{"compound": "Li4FeAsO6", "space_group": "C2", "method": "r²SCAN+U", "field gradient Vzz (Fe) [×10²¹ V/m²]": 2.77, "field gradient's asymmetry (Fe)": 0.22, "field gradient Vzz (As) [×10²¹ V/m²]": -1.02, "field gradient's asymmetry (As)": 0.00, "quadrupole coupling size (As) [MHz]": 7.68, "highest NQR line (As) [MHz]": 3.84}
{"compound": "Mg2Pt4ZnSi3", "space_group": "P-4m2", "method": "r2SCAN", "field gradient Vzz (Mg) [×10²¹ V/m²]": 2.03, "field gradient's asymmetry (Mg)": 0.13, "quadrupole coupling size (Mg) [MHz]": 9.77, "highest NQR line (Mg) [MHz]": 2.92, "field gradient Vzz (Zn) [×10²¹ V/m²]": -2.06, "field gradient's asymmetry (Zn)": 0.00}
{"compound": "triclinic WFeCa₂O₆", "space_group": "P1̄", "method": "r²SCAN+U", "field gradient Vzz (W) [×10²¹ V/m²]": 7.61, "field gradient's asymmetry (W)": 0.86}
{"compound": "orthorhombic Ni₅Cr", "space_group": "Cmmm", "method": "r2SCAN", "field gradient Vzz (Cr) [×10²¹ V/m²]": 1.46, "field gradient's asymmetry (Cr)": 0.16, "quadrupole coupling size (Cr) [MHz]": 5.31, "highest NQR line (Cr) [MHz]": 2.67}
{"compound": "orthorhombic In₂YbSe₄", "space_group": "Cccm", "method": "r²SCAN+rVV10", "field gradient Vzz (In) [×10²¹ V/m²]": -8.77, "field gradient's asymmetry (In)": 0.75, "quadrupole coupling size (In) [MHz]": 164, "highest NQR line (In) [MHz]": 26.0}
{"compound": "monoclinic Ba₆AsP₂N", "space_group": "P2₁/c", "method": "r²SCAN+rVV10", "field gradient Vzz (As) [×10²¹ V/m²]": 6.37, "field gradient's asymmetry (As)": 0.19, "quadrupole coupling size (As) [MHz]": 47.9, "highest NQR line (As) [MHz]": 24.1, "field gradient Vzz (P) [×10²¹ V/m²]": -1.87, "field gradient's asymmetry (P)": 0.43}
{"compound": "monoclinic Zn₂CdTe₃", "space_group": "Cc", "method": "r²SCAN+rVV10", "field gradient Vzz (Cd) [×10²¹ V/m²]": 0.90, "field gradient's asymmetry (Cd)": 0.48}
{"compound": "tetragonal RuCaBN", "space_group": "P4/nmm", "method": "r2SCAN", "field gradient Vzz (Ca) [×10²¹ V/m²]": 0.20, "field gradient's asymmetry (Ca)": 0.00, "quadrupole coupling size (Ca) [MHz]": 0.202, "highest NQR line (Ca) [MHz]": 0.043, "field gradient Vzz (Ru) [×10²¹ V/m²]": -1.16, "field gradient's asymmetry (Ru)": 0.00}
{"compound": "orthorhombic MgCu₂Se₂", "space_group": "Pnnm", "method": "r2SCAN", "field gradient Vzz (Cu) [×10²¹ V/m²]": 1.59, "field gradient's asymmetry (Cu)": 0.22, "quadrupole coupling size (Cu) [MHz]": 8.45, "highest NQR line (Cu) [MHz]": 4.26, "field gradient Vzz (Mg) [×10²¹ V/m²]": -1.28, "field gradient's asymmetry (Mg)": 0.20}
{"compound": "monoclinic SrMgF₄ (strontium magnesium tetrafluoride)", "space_group": "P2₁/c", "method": "r2SCAN", "field gradient Vzz (Sr) [×10²¹ V/m²]": 6.73, "field gradient's asymmetry (Sr)": 0.46, "quadrupole coupling size (Sr) [MHz]": 49.7, "highest NQR line (Sr) [MHz]": 8.13, "field gradient Vzz (Mg) [×10²¹ V/m²]": 0.43, "field gradient's asymmetry (Mg)": 0.28}
{"compound": "Rh2PdSn", "space_group": "P4/mmm", "method": "r2SCAN", "field gradient Vzz (Rh) [×10²¹ V/m²]": -3.98, "field gradient's asymmetry (Rh)": 0.44, "field gradient Vzz (Pd) [×10²¹ V/m²]": -1.68, "field gradient's asymmetry (Pd)": 0.00, "quadrupole coupling size (Pd) [MHz]": 26.9, "highest NQR line (Pd) [MHz]": 8.06}
{"compound": "orthorhombic IrNiYLa", "space_group": "Amm2", "method": "r2SCAN", "field gradient Vzz (La) [×10²¹ V/m²]": -3.18, "field gradient's asymmetry (La)": 0.73, "quadrupole coupling size (La) [MHz]": 15.8, "highest NQR line (La) [MHz]": 3.20, "field gradient Vzz (Y) [×10²¹ V/m²]": 4.86, "field gradient's asymmetry (Y)": 0.86}
{"compound": "monoclinic ScAgSrS₃", "space_group": "P2₁/m", "method": "r2SCAN", "field gradient Vzz (Sc) [×10²¹ V/m²]": -1.51, "field gradient's asymmetry (Sc)": 0.83, "quadrupole coupling size (Sc) [MHz]": 8.03, "highest NQR line (Sc) [MHz]": 1.59}
{"compound": "tetragonal GaAuMg₂La", "space_group": "I4mm", "method": "r2SCAN", "field gradient Vzz (La) [×10²¹ V/m²]": 11.8, "field gradient's asymmetry (La)": 0.00, "quadrupole coupling size (La) [MHz]": 58.7, "highest NQR line (La) [MHz]": 12.6, "field gradient Vzz (Mg) [×10²¹ V/m²]": 0.46, "field gradient's asymmetry (Mg)": 0.64}
{"compound": "SrCu4Al4", "space_group": "I4/m", "method": "r2SCAN", "field gradient Vzz (Sr) [×10²¹ V/m²]": 6.32, "field gradient's asymmetry (Sr)": 0.00, "quadrupole coupling size (Sr) [MHz]": 46.6, "highest NQR line (Sr) [MHz]": 7.77, "field gradient Vzz (Cu) [×10²¹ V/m²]": 4.96, "field gradient's asymmetry (Cu)": 0.07}
{"compound": "orthorhombic Au₅RhMg₂", "space_group": "Pbam", "method": "r2SCAN", "field gradient Vzz (Mg) [×10²¹ V/m²]": -0.29, "field gradient's asymmetry (Mg)": 0.78, "quadrupole coupling size (Mg) [MHz]": 1.41, "highest NQR line (Mg) [MHz]": 0.387, "field gradient Vzz (Rh) [×10²¹ V/m²]": -4.67, "field gradient's asymmetry (Rh)": 0.12}